1. PtCu5 (C2/m), (100) surface, 15.7 Å film: DFT-r2SCAN surface energy σ 1.72 J m⁻²
2. (11-20) MgInAlO4 surface (R3m), 8.2 Å slab: DFT-PBE CBM depth below vacuum 3.69 eV
3. cubic SrTiO3 (Pm-3m), N substituting for O, 1 in 24: DFT-PBEsol substitution energy E_sub 5.35 eV
4. CoNi3Si8 (Pm-3m), neutral Si(Ni) defect, supercell of 24 atoms: MS2 average DOS within approximately ±0.4 eV of the Fermi level 0.256 states/eV per atom